lone Ag atom on a substrate-free pristine 1T-SnS₂ single layer by rev-vdW-DF2 on r²SCAN+rVV10 geometries (remark: the same calculation in r2SCAN+rVV10 missed its lab check) → binding energy (at its deepest site, against the free atom, positive if bound) 1.58 eV, energy relative to the free atom (at the transition state for passing through) 0.94 eV
one hafnium atom on an unsupported 1T-phase SnS₂ monolayer with one sulfur vacancy on the upper side by RPBE on r²SCAN+rVV10 geometries (remark: the same calculation in r2SCAN+rVV10 missed its lab check; a lower state that displaces an atom of the sheet isn't counted) → binding energy (at its deepest site, against the free atom, positive if bound) 8.82 eV, energy relative to an adatom on the pristine sheet (at its deepest site) -2.82 eV
single Ni atom on freestanding 1H-TaS₂ monolayer with an S divacancy formed by removing the top and bottom S atoms of one column by RPBE on rev-vdW-DF2 geometries (remark: the same calculation in r2SCAN+rVV10 missed its lab check) → binding energy (at its deepest site, against the free atom, positive if bound) 4.19 eV, energy relative to the free atom (at the transition state for passing through) -3.13 eV, energy relative to an adatom on the pristine sheet (at its deepest site) -0.73 eV, energy relative to an adatom on the pristine sheet (at the transition state for passing through) 0.32 eV
one Hf atom on free-standing monolayer 1H-MoS2 with two neighbouring empty S columns by rev-vdW-DF2 on r²SCAN+rVV10 geometries (remark: the same calculation in r2SCAN+rVV10 missed its lab check; a lower state that displaces an atom of the sheet isn't counted) → binding energy (at its deepest site, against the free atom, positive if bound) 6.76 eV, energy relative to an adatom on the pristine sheet (at its deepest site) -4.15 eV
one Ni atom on free-standing monolayer GaS with one S vacancy in the upper face by RPBE on r²SCAN+rVV10 geometries (remark: the same calculation in r2SCAN+rVV10 missed its lab check) → binding energy (at its deepest site, against the free atom, positive if bound) 4.63 eV, energy relative to the free atom (at the transition state for passing through) -1.86 eV
cubic Cu (space group Fm-3m, #225), In-Pt complex formed by replacing two Cu atoms with one In and one Pt, 108-site supercell by PBEsol on rescaled r²SCAN geometries (remark: the same calculation in r2SCAN missed its lab check on indium's pairs in Cu and Ag) → binding energy (of the most stable configuration found, positive if they attract) 0.029 eV
lone Ti atom on a substrate-free pristine 1T-HfS₂ single layer by r²SCAN+rVV10 (remark: this method missed its lab check; may not be converged) → binding energy (at its deepest site, against the free atom, positive if bound) 4.10 eV, energy relative to the free atom (at the transition state for passing through) -0.79 eV, energy relative to bulk Ti (at its deepest site) 0.78 eV, energy relative to bulk Ti (at the transition state for passing through) 4.09 eV
Ir (space group Fm-3m), Ti-N pair (Ti on Ir's site and interstitial N), 108-site supercell, 4.22 Å apart, sharing 1 host neighbour, N beside 4 Ir by DFT (r2SCAN) (remark: not checked against measurements) → binding energy (positive if they attract) 0.053 eV
one tin atom on an unsupported 1T-phase HfSe₂ monolayer with one selenium vacancy on the upper side by RPBE on r²SCAN+rVV10 geometries (remark: the same calculation in r2SCAN+rVV10 missed its lab check) → binding energy (at its deepest site, against the free atom, positive if bound) 2.34 eV, energy relative to the free atom (at the transition state for passing through) 0.82 eV, energy relative to an adatom on the pristine sheet (at its deepest site) -0.72 eV, energy relative to an adatom on the pristine sheet (at the transition state for passing through) 2.44 eV
one Ir atom on a perfect, vacancy-free 1H-WS₂ ML sheet (freestanding) by r²SCAN+rVV10 (remark: this method missed its lab check) → binding energy (at its deepest site, against the free atom, positive if bound) 2.81 eV, energy relative to the free atom (at the transition state for passing through) 0.91 eV, energy relative to bulk Ir (at its deepest site) 4.78 eV, energy relative to bulk Ir (at the transition state for passing through) 8.49 eV
one W atom on free-standing monolayer h-BN with a six-atom hole (one ring) by rev-vdW-DF2 on r²SCAN+rVV10 geometries (remark: the same calculation in r2SCAN+rVV10 missed its lab check) → binding energy (at its deepest site, against the free atom, positive if bound) 7.04 eV, energy relative to an adatom on the pristine sheet (at its deepest site) -6.69 eV
one Al atom on free-standing graphene with a six-atom hole (one ring) whose 6 rim atoms each carry one F by r²SCAN+rVV10 (remark: this method missed its lab check; a lower state that displaces an atom of the sheet isn't counted) → binding energy (at its deepest site, against the free atom, positive if bound) 1.03 eV, energy relative to bulk Al (at its deepest site) 2.70 eV, energy relative to an adatom on the pristine sheet (at its deepest site) 0.04 eV
lone Ta atom on a substrate-free h-BN monolayer with a four-atom hole left by taking out one N and its three nearest neighbours by r²SCAN+rVV10 (remark: this method missed its lab check) → binding energy (at its deepest site, against the free atom, positive if bound) 14.38 eV, energy relative to bulk Ta (at its deepest site) -6.07 eV, energy relative to an adatom on the pristine sheet (at its deepest site) -13.57 eV
cubic Al (space group Fm-3m, #225), Mg_Al-O_i pair, 108-site supercell, 1.96 Å apart, sharing 3 host neighbours, O beside 3 Al by RPBE on rescaled r²SCAN geometries (remark: not checked against measurements; takes r2SCAN's k-mesh correction, which is too large for this functional) → binding energy (positive if they attract) 0.214 eV
Cs adatom on free-standing graphene with a tetravacancy (one C and its three nearest neighbours removed) by rev-vdW-DF2 on r²SCAN+rVV10 geometries (remark: the same calculation in r2SCAN+rVV10 missed its lab check) → binding energy (at its deepest site, against the free atom, positive if bound) 2.99 eV, energy relative to the free atom (at the transition state for passing through) 3.97 eV, energy relative to an adatom on the pristine sheet (at its deepest site) -1.46 eV, energy relative to an adatom on the pristine sheet (at the transition state for passing through) 5.50 eV
single Sn atom on freestanding 1H-NbS₂ monolayer with an S divacancy formed by removing the top and bottom S atoms of one column by rev-vdW-DF2 (remark: the same calculation in r2SCAN+rVV10 missed its lab check; a lower state that displaces an atom of the sheet isn't counted) → binding energy (at its deepest site, against the free atom, positive if bound) 4.02 eV, energy relative to bulk Sn (at its deepest site) -0.73 eV, energy relative to an adatom on the pristine sheet (at its deepest site) 0.23 eV